DFT results

Formula & Symmetry & Functional & Result \\
\hline
MoGaGe & P3$_2$12 & r²SCAN & free-carrier plasma energy without interband screening 2.80 eV; smallest eigenvalue of the unscreened plasma frequency tensor 2.42 eV; energy of the lowest-lying plasmon 19.13 eV; opaque-surface solar absorptance α$_{sol}$ 51 %; T$_{vis}$ of a 10 nm film 20 %; width of the photon-energy range with hyperbolic dispersion 0.00 eV \\
PdAsO$_4$·H$_2$O & C2/c & r²SCAN & electron effective mass m$_e$* at 3° to [101] 1.8 m₀; electron effective mass along the b axis 20 m₀; electron effective mass m$_e$* at 7° to [10$\bar{1}$] 33 m₀ \\
Rb4PdP2Se8 & P-1 & r2SCAN+rVV10 & V$_{zz}$(P) -2.10 ×10²¹ V/m²; asymmetry parameter of the electric field gradient at P 0.90 \\
AgCN$_4$H$_4$ & P$\bar{1}$ & r2SCAN+rVV10 & ΔE$_{hull}$ 302 meV per atom; cohesive energy per atom 3.86 eV/atom; ρ 3.20 g/cc \\
Sr2Ir3ZnSi4 & P-4m2 & r²SCAN & imaginary part of the interband dielectric function at 0.5 eV 79; imaginary part of the interband dielectric function at 0.75 eV 54; imaginary part of the interband dielectric function at 1 eV 42; imaginary part of the interband dielectric function at 1.25 eV 28; imaginary part of the interband dielectric function at 1.5 eV 24; imaginary part of the interband dielectric function at 2 eV 9.7 \\
C$_{14}$H$_{12}$Cl$_2$Te$_2$ & C2/c & r2SCAN+rVV10 & centroid of the occupied Te 5p PDOS (E$_{VBM}$ = 0) -1.84 eV; number of 3p electrons per chlorine atom in filled states 5.2; centroid of the occupied Cl 3p PDOS (E$_{VBM}$ = 0) -3.19 eV \\
Sc$_2$V$_4$Si$_3$C$_3$ & C2/c & r²SCAN & optical dielectric constant (real part, 633 nm) 0.82; imaginary part of the dielectric function at 633 nm 18 \\
Sc$_3$TiCu$_2$ & P4mm & r²SCAN & imaginary part of the interband dielectric function at 0.5 eV 53; imaginary part of the interband dielectric function at 0.75 eV 52; imaginary part of the interband dielectric function at 1 eV 37; imaginary part of the interband dielectric function at 1.25 eV 23; imaginary part of the interband dielectric function at 1.5 eV 19; imaginary part of the interband dielectric function at 2 eV 14 \\
La$_4$ON$_2$ & R$\bar{3}$m & r2SCAN+rVV10 & V$_{zz}$(O) -0.50 ×10²¹ V/m²; asymmetry parameter of the electric field gradient at O 0.00; modulus of the oxygen nuclear quadrupole coupling e²Qq/h 0.307 MHz; highest nuclear quadrupole resonance frequency of oxygen 0.092 MHz; V$_{zz}$(N) 0.29 ×10²¹ V/m²; asymmetry parameter of the electric field gradient at N 0.00 \\
Sc$_3$Ni$_2$Si$_4$ & Pnma & r²SCAN & DOS at E$_F$ 0.37 per eV per atom \\
ScCo$_2$RuB & P4/mmm & r²SCAN & 450 nm reflectance 53 %; 550 nm reflectance 54 %; 633 nm reflectance 52 %; 650 nm reflectance 52 % \\
Y$_2$AuZn & P4/mmm & r²SCAN & V$_{zz}$(Y) 2.52 ×10²¹ V/m²; asymmetry parameter of the electric field gradient at Y 0.96; V$_{zz}$(Zn) -2.09 ×10²¹ V/m²; asymmetry parameter of the electric field gradient at Zn 0.00; modulus of the zinc nuclear quadrupole coupling e²Qq/h 6.17 MHz; highest nuclear quadrupole resonance frequency of zinc 1.85 MHz \\
AgNiCl$_2$F$_3$ & C2/c & r2SCAN+U & energy separation to the next valence band of the same spin 0.01 eV \\
CeScI6 & P-31m & r2SCAN+rVV10 shifted to the HSE06 gap & calculated absorption onset energy minus bandgap 0.00 eV; photon energy hν at the 10 per micron onset of direct absorption 4.03 eV; α at 589 nm (direct transitions only) 0.00 per μm; ideal PCE at 0.5 μm absorber thickness (direct transitions only) 5.0 % \\
La2Fe2Co15 & R-3m & r²SCAN & average volume per atom 13 Å^3/atom \\
Rb$_2$MnInBr$_6$ & Fm$\bar{3}$m & r2SCAN+U+rVV10 & number of 4p electrons per rubidium atom in filled states 6.0; E$_F$-referenced center of mass of the occupied Rb 4p partial DOS -11.79 eV; number of 3d electrons per manganese atom in filled states 5.2; E$_F$-referenced center of mass of the occupied Mn 3d partial DOS -4.99 eV; number of 5s electrons per indium atom in filled states 1.4; E$_F$-referenced center of mass of the occupied In 5s partial DOS -4.55 eV \\
NaFe$_2$(HPO$_4$)(PO$_4$) & P$\bar{1}$ & r2SCAN+U shifted to the HSE06 gap & photon energy hν at the 1 per micron onset of direct absorption 4.36 eV; calculated absorption onset energy minus bandgap 0.62 eV; photon energy hν at the 10 per micron onset of direct absorption 6.67 eV; α at 589 nm (direct transitions only) 0.00 per μm; ideal PCE at 0.5 μm absorber thickness (direct transitions only) 0.0 % \\
La$_2$Ce$_3$AcN$_6$ & C2/m & r²SCAN & number of 5d electrons per lanthanum atom in filled states 1.5; E$_F$-referenced center of mass of the occupied La 5d partial DOS -2.43 eV; number of 4f electrons per lanthanum atom in filled states 0.2; E$_F$-referenced center of mass of the occupied La 4f partial DOS -2.31 eV; number of 5d electrons per cerium atom in filled states 1.6; E$_F$-referenced center of mass of the occupied Ce 5d partial DOS -2.70 eV \\
Pd6CuSb2 & C2/m & r²SCAN & DOS at E$_F$ 0.38 per eV per atom \\
TlAcO3 & P21/m & r²SCAN & ΔE$_{hull}$ 31 meV per atom; cohesive energy per atom 5.02 eV/atom; ρ 8.15 g/cc; formation energy E$_f$ calculated with spin–orbit coupling (SOC) -2.176 eV/atom \\
LiTlI$_4$ & I$\bar{4}$ & r2SCAN+rVV10 & conduction-band effective mass 0.87 m₀ \\
CuCrZrS4 & P2/m & r²SCAN & number of 3d electrons per copper atom in filled states 9.7; centroid of the occupied Cu 3d PDOS (E$_{VBM}$ = 0) -2.15 eV; number of 3d electrons per chromium atom in filled states 4.7; centroid of the occupied Cr 3d PDOS (E$_{VBM}$ = 0) -2.82 eV; number of 4d electrons per zirconium atom in filled states 2.7; number of 3p electrons per sulfur atom in filled states 4.7 \\
Cu(O$_2$)F$_2$ & C2/m & r2SCAN+rVV10 & bulk modulus B$_0$ 23 GPa \\
HgIn$_4$Br$_4$ & C2/m & r2SCAN+rVV10 & energy separation ΔE to the next valence band 0.23 eV \\